formula  space group  system  theory  remark  result  measured
monoclinic InAl2Ga2P3As2  Cm, no. 8  -  GFN1-xTB (tight binding)  -  mixing energy relative to InAl4P3As2 and InGa4P3As2 in the Imm2 structure -36.66 meV per atom  -
triclinic InClBr2  P1, no. 1  tellurium-on-chlorine substitution (site 2 of 2), 1 out of 8  r2SCAN+D3(BJ)  -  calculated widest gap in the density of states around E_F 1.405 eV; calculated HOMO-LUMO gap 1.081 eV  -
HfPd2Si2  I4/mmm  (100) surface, 7.8 Å film  r2SCAN  -  average nearest-neighbour interatomic distance 2.439 Å; vertical distance between the film's topmost and bottommost nuclei 6.234 Å; shortest nearest-neighbor distance 2.286 Å  -
Ca4Al6O13  I-43m  Cu substituting for Al, 1 in 12  r2SCAN  -  energy of substitution 7.6 eV  -
trigonal TaPt3Se8  P-3m1, no. 164  phosphorus-on-selenium substitution (site 2 of 4), 1 out of 24  optB88-vdW  -  mean density of states in a window of roughly ±0.4 eV centred on E_F 0.307 states/eV per atom  -
tetragonal K2UO4 (potassium uranate)  I4/mmm, no. 139  -  PBEsol+SOC  -  calculated band gap E_g 1.4 eV  -
tetragonal Mo2RuCu  P4mm, no. 99  -  PBEsol  without LO-TO splitting  ω_max(Γ) 231 1/cm  -
HgSe  Cmc21  -  MACE-MPA-0 (machine-learned potential)  -  bulk modulus B 40 GPa  HgSe (zincblende, F-43m): bulk modulus 50 GPa
tetragonal Mg3Sc4Hf  P4/mmm, no. 123  (110) surface plane, 11.4 Å thick film  PBEsol  -  mean density of states in a window of roughly ±0.2 eV centred on E_F 1.430 states/eV per atom  -
trigonal W2Mo2STe7  P3m1, no. 156  neutral missing tellurium atom (site 6 of 7), 36-atom host supercell, chemical potentials taken from the elemental phases  r2SCAN  doubtful: it includes the strain energy of another functional's geometry  defect formation enthalpy ΔH_f 1.7 eV  -
Y4SnPTe2  P2/m  neutral Te vacancy (site 1 of 2), 32-atom cell  HSE06  -  mean density of states in a window of roughly ±0.4 eV centred on E_F 0.329 states/eV per atom  -
Co2Ni3As2  -  (010) film, about 11 Å thick (on the ordered crystal's own axes), with Ru for the outermost Co  HSE06  doubtful: the cells may be in different spin or electronic states, so their differences needn't come from the stated change  E_vac − E_F 4.4 eV  -
rhombohedral Ti3W4  R-3m, no. 166  (0001) surface plane, 6.3 Å thick film  PET-OMAD-S (machine-learned potential)  -  surface energy γ 3.3 J m⁻²  -
orthorhombic Ba2PN3  Cmcm, no. 63  (110) surface plane, 5.5 Å thick film  r2SCAN  -  E_vac − E_VBM 2.5 eV  -
monoclinic ordered Pt2Ge0.2Si0.8  C2/m, no. 12  copper-on-platinum substitution (next to 1 Ge, 6 Pt and 3 Si), Cu doping level: 10%  optB86b-vdW  -  mean density of states in a window of roughly ±0.4 eV centred on E_F 0.305 states/eV per atom  -
TeSe2  -  neutral missing tellurium atom in a sheet, 36-site supercell  SG4  -  E_vac − E_F 5.5 eV  -
Nb2CrPt9  P4/mmm  neutral Pt vacancy (site 3 of 4), 24-atom cell  r2SCAN  -  mean density of states in a window of roughly ±0.4 eV centred on E_F 0.491 states/eV per atom; spin polarisation near the Fermi level 32.81 %; net spin magnetic moment per cell 8.409 μB; maximum local spin moment 3.700 μB  -
trigonal CaInAlF6  P312, no. 149  sodium-on-calcium substitution, 1 out of 6  SevenNet-l3i5 (machine-learned potential)  -  energy of substitution 2.6 eV  -
CsRbS2  Imm2  -  DD-r2SCANH  -  calculated band gap E_g 4.2 eV  -
orthorhombic Li2MgBr4  Cmmm, no. 65  iodine-on-bromine substitution (5-fold site), I doping level: 12.5%  DD-r2SCANH  -  calculated widest gap in the density of states around E_F 6.772 eV; calculated HOMO-LUMO gap 6.772 eV  -
orthorhombic Sc5AsSe4  Immm, no. 71  neutral missing selenium atom (site 1 of 2), 30-site supercell  PBEsol  -  mean density of states in a window of roughly ±0.4 eV centred on E_F 0.542 states/eV per atom  -
tetragonal Li2VF6  P42/mnm, no. 136  neutral lithium self-interstitial, 36-site supercell  PBEsol+U  -  net spin magnetic moment per cell 5 μB; maximum local spin moment 1.223 μB  -
orthorhombic SrSnO3  Pnma  Lu substituting for Sr, 1 in 8  r2SCAN  -  a 5.777 Å; lattice constant b 8.088 Å; c-axis lattice parameter 5.702 Å; average distance from the dopant site to its 8 nearest neighbors 2.475 Å; per-atom volume change ΔV/V_0 0.493 %  -
rhombohedral Ru2Ni3Cu2  R-3m, no. 166  (11-20) surface plane, 3.9 Å thick film  PBEsol  -  E_vac − E_F 4.4 eV  -